DFT results

We ran PET-OMAD-S (machine-learned potential) on Ca2CN2Cl2 (C2/m, no. 12) and found that its formation energy from the elements is -1.62 eV/atom.
When ordered HfSi0.5Ge1.5N4 (C2/m, no. 12) is calculated with DFT (PBEsol), the formation energy from the elements is -0.61 eV/atom.
When CsLi2Sb (R-3m) is calculated with HSE06 hybrid DFT, the formation energy from the elements is -0.66 eV/atom.
When MgZnSi2As4 (Pc) is calculated with HSE06 hybrid DFT, the formation energy from the elements is -0.33 eV/atom.
We ran RPA@r2SCAN on HfAuAl (P-6m2) and found that its formation energy from the elements is -0.52 eV/atom.
When ordered Mg0.25Cd0.75S0.5Se0.5 (R3m, no. 160) is calculated with DFT (PBEsol), the formation energy from the elements is -0.72 eV/atom.
When InGaSSe2 (Cc, no. 9) is calculated with N12 (remark: doubtful: it includes the strain energy of another functional's geometry), the formation energy from the elements is -0.53 eV/atom.
We ran DFT-LDA on TiSn2S6 (P-31m) (remark: doubtful: it includes the strain energy of another functional's geometry) and found that its formation energy from the elements is -0.74 eV/atom.